DFT results

formula  symmetry  system  theory  remark  result
SnGeS3  -  2D sheet  DFT (PBEsol)  -  VBM depth below vacuum 5.55 eV
VIr4Si5  P3m1, #156  -  mBEEF  doubtful: it includes the strain energy of another functional's geometry  formation energy from the elements -0.47 eV per atom